Computed values

zinc-blende Si0.5Ge0.5 (space group F-43m), Mn in an interstitial position, an ordered alloy, charge 0, spin 3/2, about C3v symmetry, nucleus: Si with 4 Ge at 2.38 to 2.43 Å and 1 Mn at 2.53 Å, 2.53 Å from the atom with the most spin by HSE06 (remark: the ground state is unsure; the isotropic part lacks core polarization) → ²⁹Si HFC Axx (principal value of smallest magnitude) 4.47 MHz, median-magnitude eigenvalue of A(²⁹Si) 4.47 MHz, largest-magnitude principal value of the ²⁹Si hyperfine tensor 7.61 MHz
amorphous In-Ga mixed oxide with a molar In-to-Ga ratio of 2:1, O atom (bonded to 2 In and 2 Ga; 3.43 Å from the defect) at interstitial H (charge +1; as a hydroxyl; nearest metals Ga at 2.6 Å, In at 2.7 Å, In at 2.8 Å, In at 2.8 Å and Ga at 3.1 Å) by HSE06 on r2SCAN geometries (remark: such values missed their lab check; a learned potential made the glass; the sign means little, as η is near 1) → oxygen-17 quadrupolar coupling C_Q 1.65 MHz
amorphous In-Ga mixed oxide with a molar In-to-Ga ratio of 1:1, O atom (neighbours Ga at 1.89 Å (which has 5 O), In at 2.16 Å (6 O), In at 2.20 Å (6 O), In at 2.37 Å (5 O)), defect-free, quenched sample 8, 1 eV broadening, energy scale calibrated to ZnO's measured peak by r2SCAN with half a core hole (remark: such values missed their lab check; a learned potential made the glass) → rising-edge energy at 0.25 Mb in the O K-edge absorption spectrum 532.13 eV, normalized first moment of the O K-edge XAS spectrum over 528–548 eV 538.60 eV, X-ray absorption peak energy Ep (O K edge, 1st of 2 peaks) 533.8 eV, O K-edge absorption peak energy (2nd of 2 peaks) 540.0 eV
Si3H8 adsorbed on Si-terminated TaSi2(10-12) precovered with 7.9 CH3 per nm², 1.53 nm² cell by rev-vdW-DF2 (remark: the surface itself rearranges; the layer rearranges into a lower form than its reference; an adsorbed state may be short-lived; it may split as it lands; the layer has a lower arrangement that the search missed) → d_max(Si-H) within the adsorbate 1.50 Å, Si–Si bond length in the adsorbate 2.35 Å
solution-phase reaction [Ge(OH)5]⁻ + C4H6O5 ⇌ [Ge(C4H4O5)(OH)3]⁻ + 2 H2O in water, ligand, in any protonation state: L-malate by r2SCAN-D4/SMD//B3LYP-D4 with 12 explicit outer waters (remark: not checked against measurements, and ωB97M-V/SMD's mean absolute error on binding constants is 2.5 log units) → common logarithm of the reaction equilibrium constant at 25 °C 6.0
Si4O5N2-on-silicon system with (001) substrate orientation, O atom (bonded to 2 Si at 1.60 to 1.72 Å with an angle of 149°; 2.4 Å from the defect's centre; 0.2 Å into the Si from the interface) at interstitial H (charge -1; 0.1 Å into the amorphous Si4O5N2 from the interface) in a stack by HSE06 (remark: one small model of the interface) → ground-state O partial charge from intrinsic atomic orbitals -0.92 e
a 5-atom In cluster on bare TaC(100), lowest heaped or upright form by r2SCAN+rVV10 → closest In···In contact within the cluster 3.04 Å, shortest adsorbate–C(surface) distance 2.38 Å, Bader charge transfer from the cluster to the support (positive when the cluster loses electrons) 0.48 e, net spin magnetization of the cluster by Hirshfeld partitioning 0.0 Bohr magnetons, adhesion energy relative to the free cluster frozen in its supported geometry (positive = bound) 6.98 eV
niobium trialuminide (space group I4/mmm), Cd-for-Al substitution, the lowest of the inequivalent sites, rich limits set by the pure elements or spontaneous vacancies, ignoring other compounds by PBEsol on r2SCAN geometries (remark: not checked against measurements) → heat of solution of bulk cadmium at the Nb-rich limit 0.47 eV, heat of solution of bulk cadmium at the Al-rich limit 1.04 eV